With MACE-MPA-0 (machine-learned potential), we obtain for Mn2Au10AlIn in I4/mmm, No. 139 an arithmetic mean of the Voigt and Reuss shear moduli of 13.86 GPa, an aggregate Young's modulus Y (VRH) of 39.71 GPa, a Γ-point frequency of the computational cell's topmost phonon branch of 257.6 cm^-1, a Poisson's ratio ν_H in the Hill approximation of 0.432, an isotropic aggregate V_P of 2.898 km s⁻¹ and an aggregate shear-wave velocity V_S of 1.002 km s⁻¹.

Calculations on ScBi2S4Cl in C2/m, No. 12 with PET-OMat-S (machine-learned potential) yield an arithmetic mean of the Voigt and Reuss shear moduli of 18.80 GPa, an aggregate Young's modulus Y (VRH) of 46.63 GPa, a Poisson's ratio ν_H in the Hill approximation of 0.240, an isotropic aggregate V_P of 3.268 km s⁻¹, an aggregate shear-wave velocity V_S of 1.911 km s⁻¹ and a Debye temperature derived from elastic moduli of 215.0 K.

With DFT (PBEsol), we obtain for Ta2MoO6 in P4_2/mnm, No. 136 an arithmetic mean of the Voigt and Reuss shear moduli of 112.7 GPa, an aggregate Young's modulus Y (VRH) of 295.0 GPa, an elastic modulus C11 of 345.1 GPa, an elastic modulus C12 of 264.4 GPa, an elastic modulus C13 of 167.3 GPa and an elastic modulus C33 of 428.1 GPa.

Calculations on CdHg6SeTe4S2 in Cm with DFT (PBEsol) yield an arithmetic mean of the Voigt and Reuss shear moduli of 14.44 GPa, an aggregate Young's modulus Y (VRH) of 39.28 GPa, a Γ-point frequency of the computational cell's topmost phonon branch of 257.6 cm^-1, a formation energy referenced to the Imm2 phases of CdHg6SeTe6 and CdHg6SeS6 of 10.10 meV/atom, a Poisson's ratio ν_H in the Hill approximation of 0.360 and an isotropic aggregate V_P of 2.945 km s⁻¹.

Calculations on Au8Ag3In2 in Cmmm, No. 65 with SevenNet-0 (machine-learned potential) yield an arithmetic mean of the Voigt and Reuss shear moduli of 14.46 GPa, an aggregate Young's modulus Y (VRH) of 41.00 GPa, a Poisson's ratio ν_H in the Hill approximation of 0.418, an isotropic aggregate V_P of 2.818 km s⁻¹, an aggregate shear-wave velocity V_S of 1.058 km s⁻¹ and a Debye temperature derived from elastic moduli of 129.4 K.

Calculations on Zr3Co4Ge4 in Immm with SevenNet-0 (machine-learned potential) yield an arithmetic mean of the Voigt and Reuss shear moduli of 52.37 GPa, an aggregate Young's modulus Y (VRH) of 140.8 GPa, a Γ-point frequency of the computational cell's topmost phonon branch of 251.2 cm^-1, a Poisson's ratio ν_H in the Hill approximation of 0.344, an isotropic aggregate V_P of 5.280 km s⁻¹ and an aggregate shear-wave velocity V_S of 2.573 km s⁻¹.

With DFT (PBEsol), we obtain for B4P2AsSb in R3m an arithmetic mean of the Voigt and Reuss shear moduli of 124.5 GPa, an aggregate Young's modulus Y (VRH) of 288.3 GPa, an elastic modulus C11 of 315.4 GPa, an elastic modulus C12 of 56.36 GPa and an elastic modulus C13 of 42.97 GPa.

With PET-OMat-S (machine-learned potential), we obtain for V4Fe5Ga in P4/mmm, No. 123 an arithmetic mean of the Voigt and Reuss shear moduli of 66.11 GPa, an aggregate Young's modulus Y (VRH) of 177.0 GPa, an elastic modulus C11 of 239.4 GPa, an elastic modulus C12 of 158.3 GPa, an elastic modulus C13 of 149.2 GPa and an elastic modulus C33 of 249.4 GPa.

Calculations on ScPd6PbGe in P-6, No. 174 with PET-OMAD-S (machine-learned potential) yield an arithmetic mean of the Voigt and Reuss shear moduli of 38.72 GPa, an aggregate Young's modulus Y (VRH) of 106.5 GPa, a Γ-point frequency of the computational cell's topmost phonon branch of 250.4 cm^-1, a formation energy referenced to the P-62m phases of ScPd6Ge2 and ScPd6Pb2 of 12.03 meV/atom, a Poisson's ratio ν_H in the Hill approximation of 0.375 and an isotropic aggregate V_P of 4.190 km s⁻¹.

Calculations on CuSnBi in F-43m, No. 216 with MACE-MPA-0 (machine-learned potential) yield an arithmetic mean of the Voigt and Reuss shear moduli of 7.05 GPa, an aggregate Young's modulus Y (VRH) of 20.26 GPa, an elastic modulus C11 of 84.86 GPa, an elastic modulus C12 of 37.77 GPa, an elastic modulus C44 of 2.16 GPa and a Poisson's ratio ν_H in the Hill approximation of 0.437.

With EAM (force field), we obtain for Co2CuAg3Al4 in Amm2, No. 38 an arithmetic mean of the Voigt and Reuss shear moduli of 38.91 GPa, an aggregate Young's modulus Y (VRH) of 105.3 GPa, a Γ-point frequency of the computational cell's topmost phonon branch of 287.3 cm^-1, a Poisson's ratio ν_H in the Hill approximation of 0.353, an isotropic aggregate V_P of 5.058 km s⁻¹ and an aggregate shear-wave velocity V_S of 2.414 km s⁻¹.

Calculations on Ta5WAs6 in Amm2, No. 38 with PET-OMAD-S (machine-learned potential) yield an arithmetic mean of the Voigt and Reuss shear moduli of 73.12 GPa, an aggregate Young's modulus Y (VRH) of 192.8 GPa, a Γ-point frequency of the computational cell's topmost phonon branch of 261.5 cm^-1, a formation energy referenced to the Cmcm phases of WAs and TaAs of -7.558 meV/atom, a Poisson's ratio ν_H in the Hill approximation of 0.319 and an isotropic aggregate V_P of 4.619 km s⁻¹.